[DFT-PBEsol] YFeF₆ (space group C2/m), (100) face, 10.5 Å thin film: ionization energy = 8.11 eV
[DFT-PBEsol] SnGe₃ (space group Cm), P on the Ge site (site 4 of 12), site fraction 1/36: substitution energy = 0.54 eV
[DFT (r2SCAN)] PtPd₂Cu (space group Cmcm), (001) face, 7.6 Å thin film: surface energy = 1.79 J/m2
[DD-PBE0] Mg₂ZnSSe₂ (space group Cmc2₁), Hg on the Zn site, site fraction 1/8: calculated widest gap near the Fermi level = 3.811 eV, calculated gap between filled and empty levels = 3.811 eV
[optB88-vdW] La₄SSe₅ (space group Immm), neutral vacant Se site (site 1 of 2), 30-atom supercell, elemental reference states (remark: doubtful: it includes the strain energy of another functional's geometry): defect formation energy = 4.05 eV
[TM] ScVF₆ (space group Fm-3m), neutral vacant Sc site, 32-atom supercell, elemental reference states (remark: doubtful: it includes the strain energy of another functional's geometry): defect formation energy = 8.17 eV
[DFT (r2SCAN)] MoCu (space group P4/mmm), W substituting for Mo, 1 in 16: density of states within about 0.4 eV of the Fermi level = 0.661 states/eV per atom
[DFT-PBEsol] KYSiSe₄ (space group P2₁): energy of formation = -1.23 eV/atom
[DFT-PBEsol] LaAg₂Sn₂ (space group P4/nmm), In on the Sn site (4-fold site), 25% In doping: density of states within about 0.4 eV of the Fermi level = 0.393 states/eV per atom
[PET-OMat-S (machine-learned potential)] BaCuGe3 (space group I4mm): bulk modulus = 58 GPa
[PBEsol+DMFT] Ti₂V₂CN₃ (space group R-3m): largest lasting moment of a d shell in the paramagnet = 0.673 μB, largest instantaneous moment of a d shell = 1.879 μB
[HSE12] Sr₂Ir₄GeSb₃ (space group P-4m2) (remark: doubtful: the average over energy may be far from the value at the Fermi level itself, and can even change the other way): density of states within about 0.4 eV of the Fermi level = 0.341 states/eV per atom